Calculated properties

NbNi2 in Immm | PBEsol+DMFT | largest local d moment surviving at long times in the paramagnet 0.093 Bohr magnetons | largest instantaneous d-shell magnetic moment 1.748 Bohr magnetons | quasi-particle mass in units of the bare band mass 1.311
TiS2, 2D sheet, +3% biaxial strain in its plane | DFT-r2SCAN | strain energy per atom 17.44 meV/atom | average in-plane stress σ_2D (+ tensile, − compressive) 2.775 N/m